Formula	Case	Theory	TS distance between the H and Cl atoms that become bonded [Å]	Transition-state interatomic distance of the Si–Cl bond broken in the reaction [Å]	Minimum possible magnitude of the imaginary frequency at the saddle point [1/cm]
Cl-terminated Si(001)-(2×1) under −3.0% biaxial strain	reaction H(g) + Cl* → HCl(g) (abstraction by a radical) at a surface Si atom, 2.22 nm² cell	r²SCAN+rVV10	1.68	2.20	688